Relaxed structures from a DFT study of these cases:
- methoxo(methyl)bis(methylcyclopentadienyl)hafnium adsorbed on bare NiAl(110)
- the reaction Hf(MeCp)2Me(OMe) → C14H19HfO* + H* (by C-H scission; Hf(MeCp)2Me(OMe) = methoxo(methyl)bis(methylcyclopentadienyl)hafnium) on bare NiAl(110)
- the reaction Hf(MeCp)2Me(OMe) → Hf(MeCp)2(OMe)* + Me* (Hf(MeCp)2Me(OMe) = methoxo(methyl)bis(methylcyclopentadienyl)hafnium) on bare NiAl(110)
- the reaction Hf(MeCp)2Me(OMe) → Hf(MeCp)2Me* + OMe* (Hf(MeCp)2Me(OMe) = methoxo(methyl)bis(methylcyclopentadienyl)hafnium) on bare NiAl(110)

They can include metastable forms and reference structures, such as a clean host or a free molecule. Learned potentials proposed many of the starting structures, and made any amorphous part.

A slab (32 Al and 32 Ni atoms), relaxed in r2SCAN+rVV10 with the first 32 atoms held:
64
Lattice="11.4299 0 0 -5.7149 8.0822 0 0 0 30" pbc="T T F"
Al 1.429 0 6
Al 4.286 0 6
Al 7.144 0 6
Al 10.001 0 6
Ni 0 2.021 6
Ni 2.857 2.021 6
Ni 5.715 2.021 6
Ni 8.572 2.021 6
Al -1.429 4.041 6
Al 1.429 4.041 6
Al 4.286 4.041 6
Al 7.144 4.041 6
Ni -2.857 6.062 6
Ni 0 6.062 6
Ni 2.857 6.062 6
Ni 5.715 6.062 6
Ni 0 0 8.021
Ni 2.857 0 8.021
Ni 5.715 0 8.021
Ni 8.572 0 8.021
Al -1.429 2.021 8.021
Al 1.429 2.021 8.021
Al 4.286 2.021 8.021
Al 7.144 2.021 8.021
Ni -2.857 4.041 8.021
Ni 0 4.041 8.021
Ni 2.858 4.041 8.021
Ni 5.715 4.041 8.021
Al -4.286 6.062 8.021
Al -1.429 6.062 8.021
Al 1.429 6.062 8.021
Al 4.286 6.062 8.021
Al 1.429 0 10.039
Al 4.287 0 10.038
Al 7.144 0 10.038
Al 10.001 0 10.038
Ni 0 2.02 10.011
Ni 2.858 2.02 10.01
Ni 5.715 2.02 10.011
Ni 8.572 2.021 10.01
Al -1.429 4.041 10.038
Al 1.429 4.041 10.038
Al 4.286 4.041 10.038
Al 7.144 4.041 10.038
Ni -2.857 6.062 10.011
Ni 0 6.061 10.01
Ni 2.857 6.061 10.011
Ni 5.715 6.062 10.01
Ni 2.859 0 11.941
Ni 5.716 0 11.942
Ni 8.572 0 11.941
Ni 11.428 0 11.941
Ni -2.857 4.041 11.941
Ni 0 4.041 11.942
Ni 2.857 4.041 11.941
Ni 5.715 4.041 11.941
Al -1.429 2.02 12.134
Al 1.429 2.02 12.133
Al 4.286 2.021 12.134
Al 7.144 2.021 12.134
Al -4.286 6.062 12.133
Al -1.428 6.061 12.134
Al 1.428 6.061 12.134
Al 4.286 6.061 12.134

A slab (32 Al, 14 C, 20 H, 1 Hf, 32 Ni and 1 O atoms), relaxed in r2SCAN+rVV10 with the first 32 atoms held:
100
Lattice="11.4299 0 0 -5.7149 8.0822 0 0 0 30" pbc="T T F"
Al 1.429 0 6
Al 4.286 0 6
Al 7.144 0 6
Al 10.001 0 6
Ni 0 2.021 6
Ni 2.858 2.021 6
Ni 5.715 2.021 6
Ni 8.572 2.021 6
Al -1.429 4.041 6
Al 1.429 4.041 6
Al 4.286 4.041 6
Al 7.144 4.041 6
Ni -2.858 6.062 6
Ni 0 6.062 6
Ni 2.858 6.062 6
Ni 5.715 6.062 6
Ni 0 0 8.021
Ni 2.858 0 8.021
Ni 5.715 0 8.021
Ni 8.572 0 8.021
Al -1.429 2.021 8.021
Al 1.429 2.021 8.021
Al 4.286 2.021 8.021
Al 7.144 2.021 8.021
Ni -2.858 4.041 8.021
Ni 0 4.041 8.021
Ni 2.858 4.041 8.021
Ni 5.715 4.041 8.021
Al -4.286 6.062 8.021
Al -1.429 6.062 8.021
Al 1.429 6.062 8.021
Al 4.286 6.062 8.021
Al 10 0.003 10.035
Ni 0.001 2.022 10.004
Ni 2.859 2.018 10.007
Ni 5.716 2.016 10.007
Ni 8.57 2.023 10.003
Al -1.429 4.043 10.036
Al 1.436 4.044 10.039
Al 4.287 4.036 10.031
Al 7.137 4.045 10.038
Ni -2.859 6.062 10.003
Ni 0.003 6.062 10.004
Ni 2.888 6.06 10.025
Ni 5.682 6.061 10.032
Al -4.29 8.078 10.036
Al -1.429 8.08 10.043
Al 1.435 8.078 10.038
Ni 2.852 0.002 11.948
Ni 5.718 0.001 11.946
Ni 0.003 4.04 11.937
Ni 8.568 4.039 11.938
Ni 2.895 4.059 11.944
Ni 5.682 4.054 11.942
Ni 2.889 8.06 11.942
Ni 5.69 8.062 11.938
Al 1.427 2.018 12.099
Al 4.285 2.02 12.126
Al 7.15 2.011 12.105
Al 9.998 2.022 12.118
Al -4.283 6.064 12.074
Al -1.429 6.06 12.128
Al 1.432 6.068 12.076
Al 4.28 6.039 12.618
H 2.019 4.312 14.314
H 6.743 4.322 14.403
H 5.62 7.827 14.359
O 4.389 6.148 14.559
H 1.778 7.119 15.009
C 4.86 7.427 15.041
H 9.746 0.053 15.11
H 5.368 2.229 15.311
C 6.51 4.131 15.442
C 2.121 4.297 15.391
H -3.673 6.597 15.47
H 0.217 6.638 15.634
H 2.898 2.249 15.742
C 5.764 3.03 15.919
C 1.279 6.709 15.891
H 5.319 7.313 16.028
C 2.599 3.206 16.144
C 1.823 5.37 16.269
Hf 4.319 4.97 16.356
C 6.879 4.946 16.533
C -3.668 6.151 16.467
H -2.635 5.867 16.687
H 1.381 7.425 16.708
H -3.957 6.914 17.192
C 5.691 3.146 17.333
C 2.6 3.594 17.509
C 2.111 4.918 17.579
C 6.363 4.329 17.706
H 3.676 7.258 17.918
H 5.21 2.451 18.002
C 4.434 6.478 18.055
H 5.405 6.978 18.131
H 2.893 2.984 18.349
H 1.992 5.499 18.479
H 6.471 4.705 18.711
H 4.242 6.022 19.032

A slab (32 Al, 14 C, 20 H, 1 Hf, 32 Ni and 1 O atoms), relaxed in r2SCAN+rVV10 with the first 32 atoms held:
100
Lattice="11.4299 0 0 -5.7149 8.0822 0 0 0 30" pbc="T T F"
Al 1.429 0 6
Al 4.286 0 6
Al 7.144 0 6
Al 10.001 0 6
Ni 0 2.021 6
Ni 2.858 2.021 6
Ni 5.715 2.021 6
Ni 8.572 2.021 6
Al -1.429 4.041 6
Al 1.429 4.041 6
Al 4.286 4.041 6
Al 7.144 4.041 6
Ni -2.858 6.062 6
Ni 0 6.062 6
Ni 2.858 6.062 6
Ni 5.715 6.062 6
Ni 0 0 8.021
Ni 2.858 0 8.021
Ni 5.715 0 8.021
Ni 8.572 0 8.021
Al -1.429 2.021 8.021
Al 1.429 2.021 8.021
Al 4.286 2.021 8.021
Al 7.144 2.021 8.021
Ni -2.858 4.041 8.021
Ni 0 4.041 8.021
Ni 2.858 4.041 8.021
Ni 5.715 4.041 8.021
Al -4.286 6.062 8.021
Al -1.429 6.062 8.021
Al 1.429 6.062 8.021
Al 4.286 6.062 8.021
Al 7.141 0.005 10.031
Ni -0.002 2.02 10.006
Ni 2.861 2.019 10.001
Ni 5.713 2.026 10.006
Ni 8.572 2.025 9.999
Al -1.425 4.045 10.037
Al 1.43 4.039 10.035
Al 4.28 4.047 10.039
Al 7.144 4.044 10.041
Ni -2.851 6.062 10.007
Ni 0.027 6.062 10.027
Ni 2.823 6.064 10.036
Ni 5.714 6.061 10.005
Al -4.285 8.079 10.038
Al -1.423 8.078 10.035
Al 4.281 8.077 10.036
Ni 2.867 -0.001 11.94
Ni -2.85 4.038 11.943
Ni 5.712 4.037 11.945
Ni 0.026 4.052 11.94
Ni 2.826 4.06 11.947
Ni 0.025 8.07 11.938
Ni 2.825 8.058 11.934
Ni 5.711 8.08 11.94
Al 1.434 2.011 12.106
Al 4.28 2.028 12.103
Al 7.149 2.021 12.115
Al 9.993 2.008 12.097
Al -4.284 6.06 12.124
Al -1.427 6.06 12.096
Al 4.291 6.053 12.085
Al 1.407 6.052 12.597
H -0.051 3.751 14.242
H 2.817 7.799 14.425
H 5.564 0.461 14.454
O 1.504 6.174 14.549
H 2.664 3.611 15.038
H 3.543 6.262 14.988
C 2.652 6.897 15.027
H -2.288 7.057 15.04
C -0.147 3.824 15.319
C 5.252 0.178 15.452
H -2.252 4.489 15.55
H 2.296 2.042 15.73
H 7.566 1.61 15.81
C -1.577 7.443 15.757
C 2.276 3.117 15.934
C -1.306 4.236 16.007
H 2.506 7.205 16.071
C 0.889 3.572 16.251
Hf 0.346 6.041 16.341
C 5.913 0.524 16.647
C 7.062 1.473 16.768
H 2.958 3.306 16.765
H 6.699 2.455 17.085
C -1.621 7.298 17.169
C -0.996 4.238 17.393
H 7.799 1.15 17.505
C 0.346 3.816 17.536
H -2.366 6.753 17.726
C -0.521 7.993 17.712
H 2.628 5.49 17.943
C 1.803 6.2 18.08
H -1.666 4.491 18.2
H 2.246 7.193 18.202
H 0.881 3.715 18.467
H -0.265 8.061 18.759
H 1.333 5.95 19.036

A slab (32 Al, 14 C, 20 H, 1 Hf, 32 Ni and 1 O atoms), relaxed in r2SCAN+rVV10 with the first 32 atoms held:
100
Lattice="11.4299 0 0 -5.7149 8.0822 0 0 0 30" pbc="T T F"
Al 1.429 0 6
Al 4.286 0 6
Al 7.144 0 6
Al 10.001 0 6
Ni 0 2.021 6
Ni 2.858 2.021 6
Ni 5.715 2.021 6
Ni 8.572 2.021 6
Al -1.429 4.041 6
Al 1.429 4.041 6
Al 4.286 4.041 6
Al 7.144 4.041 6
Ni -2.858 6.062 6
Ni 0 6.062 6
Ni 2.858 6.062 6
Ni 5.715 6.062 6
Ni 0 0 8.021
Ni 2.858 0 8.021
Ni 5.715 0 8.021
Ni 8.572 0 8.021
Al -1.429 2.021 8.021
Al 1.429 2.021 8.021
Al 4.286 2.021 8.021
Al 7.144 2.021 8.021
Ni -2.858 4.041 8.021
Ni 0 4.041 8.021
Ni 2.858 4.041 8.021
Ni 5.715 4.041 8.021
Al -4.286 6.062 8.021
Al -1.429 6.062 8.021
Al 1.429 6.062 8.021
Al 4.286 6.062 8.021
Al 4.285 0.004 10.04
Al 10.001 0.001 10.041
Ni 0.003 2.017 10.005
Ni 2.854 2.025 10.006
Ni 5.718 2.024 10.006
Ni 8.571 2.019 10.004
Al -1.43 4.038 10.041
Al 1.432 4.044 10.032
Al 4.286 4.041 10.041
Al 7.141 4.043 10.034
Ni -2.849 6.062 10.03
Ni -0.012 6.061 10.033
Ni 2.858 6.062 10.007
Ni 5.716 6.062 10.007
Al -4.289 8.081 10.033
Al 1.433 8.08 10.031
Ni 0 0.003 11.944
Ni 2.848 -0.001 11.934
Ni 5.728 0 11.928
Ni 8.569 0.002 11.948
Ni 0.011 4.043 11.93
Ni 2.854 4.038 11.947
Ni 5.717 4.037 11.946
Ni 8.564 4.043 11.934
Al -1.429 2.026 12.123
Al 1.429 2.019 12.129
Al 4.285 2.018 12.121
Al 7.146 2.023 12.124
Al 1.445 6.061 12.122
Al 4.289 6.058 12.119
Al 7.13 6.062 12.124
Al -1.438 6.065 12.218
H -0.831 5.307 14.237
H -1.123 7.1 14.403
H 2.784 7.852 14.716
C -1.284 6.108 14.839
H 6.002 0.932 14.957
H 0.235 3.336 14.997
H -2.35 5.917 14.972
H 2.85 3.922 15.443
H 3.705 6.535 15.46
C 2.858 7.217 15.608
O 1.678 6.5 15.796
H 5.44 2.311 15.892
C 6.034 1.394 15.95
C 0.175 3.581 16.049
H 7.07 1.674 16.145
H 3.415 0.113 16.365
H -2.026 3.62 16.421
C 2.715 3.72 16.507
H 3.078 7.859 16.472
H 3.094 2.714 16.712
Hf 0.037 6.037 16.695
C -1.022 3.735 16.804
C 1.277 3.817 16.893
C 5.514 0.476 17.007
H 3.329 4.425 17.07
C -1.505 8.008 17.073
C -0.66 4.078 18.117
C 0.52 8.046 18.114
C 0.759 4.174 18.167
C -1.591 7.174 18.212
H 7.27 0.18 18.338
H -2.463 6.621 18.528
H -1.336 4.27 18.936
C -0.333 7.196 18.859
H 1.352 4.408 19.04
H -0.071 6.667 19.763

A slab (32 Al, 14 C, 20 H, 1 Hf, 32 Ni and 1 O atoms), relaxed in r2SCAN+rVV10 with the first 32 atoms held:
100
Lattice="11.4299 0 0 -5.7149 8.0822 0 0 0 30" pbc="T T F"
Al 1.429 0 6
Al 4.286 0 6
Al 7.144 0 6
Al 10.001 0 6
Ni 0 2.021 6
Ni 2.858 2.021 6
Ni 5.715 2.021 6
Ni 8.572 2.021 6
Al -1.429 4.041 6
Al 1.429 4.041 6
Al 4.286 4.041 6
Al 7.144 4.041 6
Ni -2.858 6.062 6
Ni 0 6.062 6
Ni 2.858 6.062 6
Ni 5.715 6.062 6
Ni 0 0 8.021
Ni 2.858 0 8.021
Ni 5.715 0 8.021
Ni 8.572 0 8.021
Al -1.429 2.021 8.021
Al 1.429 2.021 8.021
Al 4.286 2.021 8.021
Al 7.144 2.021 8.021
Ni -2.858 4.041 8.021
Ni 0 4.041 8.021
Ni 2.858 4.041 8.021
Ni 5.715 4.041 8.021
Al -4.286 6.062 8.021
Al -1.429 6.062 8.021
Al 1.429 6.062 8.021
Al 4.286 6.062 8.021
Al 7.146 0.001 10.035
Ni -0.003 2.014 10.006
Ni 2.858 2.015 9.999
Ni 5.714 2.02 10.006
Ni 8.575 2.021 10.002
Al -1.423 4.044 10.036
Al 1.426 4.035 10.031
Al 4.282 4.045 10.035
Al 7.145 4.043 10.039
Ni -2.85 6.061 10.007
Ni 0.027 6.06 10.026
Ni 2.824 6.058 10.035
Ni 5.714 6.062 10.005
Al -4.285 8.078 10.041
Al -1.424 8.077 10.037
Al 4.279 8.075 10.04
Ni 2.867 0.001 11.943
Ni 11.426 0.003 11.946
Ni -2.848 4.04 11.941
Ni 5.711 4.041 11.94
Ni 0.025 4.05 11.937
Ni 2.827 4.062 11.933
Ni 0.029 8.068 11.941
Ni 2.824 8.062 11.949
Al 1.435 2.017 12.113
Al 4.28 2.03 12.097
Al 7.149 2.028 12.108
Al 9.995 2.012 12.103
Al -4.284 6.062 12.124
Al -1.425 6.062 12.096
Al 4.292 6.069 12.084
Al 1.408 6.066 12.598
H 5.668 0.265 14.252
H 2.811 4.303 14.413
H -0.092 3.527 14.474
O 1.505 5.933 14.55
H -2.25 5 15.013
C 2.651 5.202 15.021
H 3.543 5.834 14.986
H 8.375 0.421 15.066
C 5.565 0.186 15.328
C -0.422 3.817 15.464
H -2.25 7.585 15.542
C -1.548 4.626 15.745
H 7.987 1.986 15.755
H 1.897 2.402 15.877
C 7.977 0.911 15.959
C -1.31 7.845 16.008
H 2.506 4.889 16.064
C 6.593 0.442 16.269
Hf 0.353 6.051 16.344
C 0.221 3.485 16.674
H 8.657 0.73 16.794
C 1.372 2.544 16.824
H 1.007 1.562 17.14
C -1.617 4.782 17.154
C -1.009 7.839 17.396
C 6.045 0.187 17.549
H 2.093 2.876 17.573
C -0.518 4.103 17.722
H -2.376 5.325 17.695
H 2.636 6.622 17.937
C 1.82 5.901 18.075
H 2.277 4.914 18.192
H -1.683 7.58 18.197
H 6.573 0.287 18.484
H -0.278 4.048 18.773
H 1.351 6.141 19.034

A slab (32 Al, 14 C, 20 H, 1 Hf, 32 Ni and 1 O atoms), relaxed in r2SCAN+rVV10 with the first 32 atoms held:
100
Lattice="11.4299 0 0 -5.7149 8.0822 0 0 0 30" pbc="T T F"
Al 1.429 0 6
Al 4.286 0 6
Al 7.144 0 6
Al 10.001 0 6
Ni 0 2.021 6
Ni 2.858 2.021 6
Ni 5.715 2.021 6
Ni 8.572 2.021 6
Al -1.429 4.041 6
Al 1.429 4.041 6
Al 4.286 4.041 6
Al 7.144 4.041 6
Ni -2.858 6.062 6
Ni 0 6.062 6
Ni 2.858 6.062 6
Ni 5.715 6.062 6
Ni 0 0 8.021
Ni 2.858 0 8.021
Ni 5.715 0 8.021
Ni 8.572 0 8.021
Al -1.429 2.021 8.021
Al 1.429 2.021 8.021
Al 4.286 2.021 8.021
Al 7.144 2.021 8.021
Ni -2.858 4.041 8.021
Ni 0 4.041 8.021
Ni 2.858 4.041 8.021
Ni 5.715 4.041 8.021
Al -4.286 6.062 8.021
Al -1.429 6.062 8.021
Al 1.429 6.062 8.021
Al 4.286 6.062 8.021
Al 10 0.006 10.034
Ni 0.002 2.024 10.005
Ni 2.855 2.019 10.003
Ni 5.718 2.019 10.007
Ni 8.568 2.026 10.002
Al -1.431 4.043 10.04
Al 1.437 4.044 10.04
Al 4.286 4.038 10.036
Al 7.137 4.046 10.04
Ni -2.864 6.06 10.006
Ni 0.002 6.06 10.004
Ni 2.891 6.062 10.022
Ni 5.683 6.063 10.036
Al -4.29 8.078 10.033
Al -1.43 8.078 10.04
Al 1.434 8.079 10.033
Ni 0.003 4.04 11.94
Ni 8.564 4.038 11.946
Ni 5.686 4.051 11.947
Ni -2.869 8.079 11.943
Ni 0.008 8.079 11.938
Ni 2.881 8.064 11.935
Ni 5.697 8.066 11.933
Ni 2.894 4.058 11.954
Al 1.433 2.025 12.107
Al 4.279 2.008 12.102
Al 7.15 2.013 12.114
Al 9.996 2.022 12.114
Al -1.43 6.061 12.126
Al 1.438 6.058 12.064
Al 7.145 6.053 12.097
Al 4.274 6.051 12.609
H 5.6 7.89 14.182
H 5.356 3.52 14.418
O 4.389 6.236 14.549
H 1.232 4.449 14.671
H 1.625 7.119 14.696
C 5.026 7.449 15.009
H 9.994 0.099 15.329
H 7.296 5.166 15.333
H 3.164 2.398 15.473
C 5.106 3.482 15.471
C 1.367 5.067 15.549
C 1.566 6.472 15.563
H 5.722 7.229 15.821
C 3.938 2.913 16.024
C 7.199 4.732 16.33
Hf 3.66 5.329 16.343
H 8.008 4.004 16.435
C 5.873 4.065 16.504
H 8.042 0.86 16.669
C 1.343 4.63 16.895
C 1.674 6.905 16.9
H 7.366 5.513 17.074
H 1.193 3.613 17.224
C 7.456 0.243 17.354
H 6.449 0.671 17.382
C 3.988 3.129 17.429
C 5.175 3.837 17.717
C 1.56 5.752 17.723
H 4.235 7.686 17.819
C 4.507 6.639 17.982
H 5.599 6.591 18.036
H 3.256 2.807 18.153
H 7.884 0.33 18.353
H 5.493 4.165 18.696
H 1.617 5.748 18.802
H 4.131 6.366 18.973

A slab (32 Al, 14 C, 20 H, 1 Hf, 32 Ni and 1 O atoms), relaxed in r2SCAN+rVV10 with the first 32 atoms held:
100
Lattice="11.4299 0 0 -5.7149 8.0822 0 0 0 30" pbc="T T F"
Al 1.429 0 6
Al 4.286 0 6
Al 7.144 0 6
Al 10.001 0 6
Ni 0 2.021 6
Ni 2.858 2.021 6
Ni 5.715 2.021 6
Ni 8.572 2.021 6
Al -1.429 4.041 6
Al 1.429 4.041 6
Al 4.286 4.041 6
Al 7.144 4.041 6
Ni -2.858 6.062 6
Ni 0 6.062 6
Ni 2.858 6.062 6
Ni 5.715 6.062 6
Ni 0 0 8.021
Ni 2.858 0 8.021
Ni 5.715 0 8.021
Ni 8.572 0 8.021
Al -1.429 2.021 8.021
Al 1.429 2.021 8.021
Al 4.286 2.021 8.021
Al 7.144 2.021 8.021
Ni -2.858 4.041 8.021
Ni 0 4.041 8.021
Ni 2.858 4.041 8.021
Ni 5.715 4.041 8.021
Al -4.286 6.062 8.021
Al -1.429 6.062 8.021
Al 1.429 6.062 8.021
Al 4.286 6.062 8.021
Al 4.285 0.006 10.035
Al 7.144 0.004 10.036
Ni 0.001 2.01 10.019
Ni 2.843 2.029 10.002
Ni 5.713 2.037 10.036
Ni 8.587 2.028 9.998
Al -1.414 4.041 10.027
Al 1.416 4.041 10.033
Ni -2.84 6.056 9.999
Ni -0.001 6.072 10.018
Ni 2.84 6.055 10
Ni 5.715 6.051 10.031
Al -4.283 8.081 10.035
Al 4.283 8.079 10.034
Al 4.303 4.043 10.083
Al 7.127 4.043 10.076
Ni -2.799 4.041 11.929
Ni 2.802 4.042 11.94
Ni 5.713 8.067 11.949
Ni 2.86 0.002 11.953
Ni 5.712 0.016 11.955
Ni -0.004 4.041 11.959
Ni 2.859 8.08 11.954
Al -1.421 2.01 12.136
Al 1.42 2.011 12.145
Al 4.248 2.003 12.07
Al 7.18 1.996 12.056
Al -4.248 6.089 12.055
Al -1.42 6.072 12.14
Al 1.419 6.072 12.143
Al 4.246 6.079 12.058
Ni 5.73 4.044 12.167
C 5.811 4.159 14.229
H 6.885 4.028 14.347
H 5.167 3.301 14.453
H 5.406 5.142 14.462
H 6.369 1.191 15.168
H 8.588 2.706 15.187
H 3.136 4.669 15.261
H -3.629 7.142 15.433
H 4.166 7.178 15.351
H -2.618 5.691 15.474
C 6.778 1.7 16.033
C 7.956 2.501 16.043
C -3.263 6.338 16.081
C 3.546 4.639 16.264
C 4.257 7.132 16.439
Hf 5.998 4.041 16.6
O 7.082 5.633 16.623
H 5.22 7.562 16.72
H 3.223 2.513 16.846
C 4.124 5.735 16.948
H -2.659 6.78 16.881
H 3.469 7.77 16.852
H -1.527 4.18 16.991
C 3.591 3.497 17.101
C 6.267 1.672 17.341
C 8.18 2.96 17.355
H 5.379 1.151 17.665
C -2.085 3.763 17.829
C 7.103 2.487 18.155
C 4.544 5.254 18.215
C 4.207 3.881 18.315
H -1.401 3.13 18.4
H -2.397 4.584 18.476
H 5.047 5.841 18.97
H 6.99 2.657 19.217
H 4.387 3.244 19.167

A slab (32 Al, 14 C, 20 H, 1 Hf, 32 Ni and 1 O atoms), relaxed in r2SCAN+rVV10 with the first 32 atoms held:
100
Lattice="11.4299 0 0 -5.7149 8.0822 0 0 0 30" pbc="T T F"
Al 1.429 0 6
Al 4.286 0 6
Al 7.144 0 6
Al 10.001 0 6
Ni 0 2.021 6
Ni 2.858 2.021 6
Ni 5.715 2.021 6
Ni 8.572 2.021 6
Al -1.429 4.041 6
Al 1.429 4.041 6
Al 4.286 4.041 6
Al 7.144 4.041 6
Ni -2.858 6.062 6
Ni 0 6.062 6
Ni 2.858 6.062 6
Ni 5.715 6.062 6
Ni 0 0 8.021
Ni 2.858 0 8.021
Ni 5.715 0 8.021
Ni 8.572 0 8.021
Al -1.429 2.021 8.021
Al 1.429 2.021 8.021
Al 4.286 2.021 8.021
Al 7.144 2.021 8.021
Ni -2.858 4.041 8.021
Ni 0 4.041 8.021
Ni 2.858 4.041 8.021
Ni 5.715 4.041 8.021
Al -4.286 6.062 8.021
Al -1.429 6.062 8.021
Al 1.429 6.062 8.021
Al 4.286 6.062 8.021
Ni -0.03 2.015 9.991
Ni 2.909 2.014 10.049
Ni 8.565 2.016 10.016
Al 1.416 4.032 10.019
Al 4.282 4.044 10.043
Ni -2.813 6.035 10.029
Ni -0.031 6.044 10.041
Ni 5.731 6.05 9.986
Ni 2.837 6.065 9.983
Al -4.283 8.07 9.996
Al -1.417 8.073 10.039
Al 1.424 8.075 10.019
Al 4.277 8.061 10.025
Ni 5.698 2.021 10.065
Al -1.444 4.028 10.059
Al 7.182 4.029 10.054
Ni 2.804 4.035 11.906
Ni 5.741 4.037 11.897
Ni -2.862 8.044 11.886
Ni 2.84 8.05 11.932
Ni 0.007 8.061 11.929
Ni 5.723 8.052 11.908
Al 1.413 1.966 11.984
Ni -0.017 4.018 11.95
Al -4.266 6.04 12.036
Al 7.163 1.992 12.114
Al 9.981 1.967 12.095
Ni -2.779 3.984 12.126
Al 1.431 6.052 12.095
Al 4.279 6.051 12.076
Al 4.271 1.991 12.385
Al -1.437 6.071 12.438
H 0.985 3.587 14.084
H 6.097 4.465 14.196
H -0.522 1.359 14.436
C 3.903 2.42 14.355
O -1.505 6.028 14.384
H 3.805 3.493 14.543
H -4.216 7.332 14.545
H 2.978 1.937 14.685
H -2.065 7.965 14.832
C 0.336 3.369 14.921
Hf -2.142 4.128 14.905
H -0.329 7.644 14.912
H 4.723 2.044 14.974
C -0.469 2.214 15.097
C 6.731 4.43 15.07
C -1.318 7.233 15.132
H 1.211 5.971 15.412
H 6.871 2.233 15.458
C -4.526 6.98 15.534
H 5.821 7.129 15.579
C 7.115 3.244 15.753
C 7.221 5.544 15.779
C 0.214 4.186 16.061
H -1.407 7.022 16.199
C -1.113 2.328 16.341
C 1.03 5.405 16.328
H -4.065 7.622 16.286
H 2.007 5.105 16.718
H 9.654 1.593 16.768
C -0.704 3.556 16.929
C 7.824 3.631 16.904
C -3.473 5.038 16.884
H 0.566 6.062 17.064
H -2.987 5.643 17.637
H 8.213 2.974 17.661
H -1.006 3.932 17.896

A slab (32 Al, 14 C, 20 H, 1 Hf, 32 Ni and 1 O atoms), relaxed in r2SCAN+rVV10 with the first 32 atoms held:
100
Lattice="11.4299 0 0 -5.7149 8.0822 0 0 0 30" pbc="T T F"
Al 1.429 0 6
Al 4.286 0 6
Al 7.144 0 6
Al 10.001 0 6
Ni 0 2.021 6
Ni 2.858 2.021 6
Ni 5.715 2.021 6
Ni 8.572 2.021 6
Al -1.429 4.041 6
Al 1.429 4.041 6
Al 4.286 4.041 6
Al 7.144 4.041 6
Ni -2.858 6.062 6
Ni 0 6.062 6
Ni 2.858 6.062 6
Ni 5.715 6.062 6
Ni 0 0 8.021
Ni 2.858 0 8.021
Ni 5.715 0 8.021
Ni 8.572 0 8.021
Al -1.429 2.021 8.021
Al 1.429 2.021 8.021
Al 4.286 2.021 8.021
Al 7.144 2.021 8.021
Ni -2.858 4.041 8.021
Ni 0 4.041 8.021
Ni 2.858 4.041 8.021
Ni 5.715 4.041 8.021
Al -4.286 6.062 8.021
Al -1.429 6.062 8.021
Al 1.429 6.062 8.021
Al 4.286 6.062 8.021
Al 1.451 0 10.027
Ni 0.01 2.016 10.001
Ni 2.866 2.018 10.014
Ni 5.696 2.002 10.016
Al -1.44 4.022 10.021
Al 1.422 4.04 10.026
Al 7.145 4.025 10.034
Al 4.297 4.052 10.014
Ni -2.853 6.054 10.021
Ni 5.737 6.067 10.007
Al -1.446 8.076 9.985
Al 4.289 8.072 10.046
Ni 8.572 1.976 10.059
Ni -0.003 6.072 10.055
Ni 2.827 6.059 10.066
Al 1.429 8.07 10.097
Ni 0.077 0.014 11.916
Ni 5.567 0.026 11.944
Ni -0.006 4.039 11.923
Ni 2.863 4.067 11.9
Ni 5.715 4.064 11.949
Ni 2.902 0.01 11.98
Ni 8.561 4.016 11.952
Ni 8.63 0.01 12.066
Al -1.394 2.033 12.102
Al 1.44 2.039 12.113
Al 7.112 2.024 12.095
Al 4.271 2.105 12.099
Al -1.455 5.988 12.094
Al -4.28 6.058 12.142
Al 4.322 6.071 12.066
Al 1.393 6.05 12.303
H -1.458 7.79 12.928
C 2.954 7.28 13.883
O 1.822 6.359 14.106
H 3.848 6.798 14.302
H 8.52 0.109 14.467
H 5.777 0.589 14.645
H -0.332 4.071 14.641
H 2.291 3.527 14.676
H 7.921 2.04 15.282
C 1.683 3.751 15.543
C 0.297 4.048 15.523
C 5.87 0.264 15.674
H -1.583 6.969 15.898
Hf 1.387 6.17 16.137
C 7.905 1.728 16.329
C -0.704 7.428 16.328
H 4.15 5.846 16.467
C 6.884 0.664 16.569
H 8.914 1.422 16.613
H 4.244 3.513 16.559
C -0.102 4.316 16.849
H 7.659 2.614 16.921
C 2.146 3.818 16.874
H 3.776 7.526 16.853
C 3.434 6.496 16.983
H -1.1 4.575 17.168
C 3.497 3.4 17.345
H 3.477 2.342 17.621
C 1.042 4.21 17.679
C -0.226 7.275 17.657
C 0.94 8.057 17.792
H 3.515 6.264 18.05
H 3.825 3.967 18.217
H -0.664 6.656 18.425
H 7.266 0.057 18.679
H 1.07 4.362 18.749
